MoSTe, isolated sheet, two layers, parallel, Te over S / HSE (remark: doubtful) / ionization energy: 6.30 eV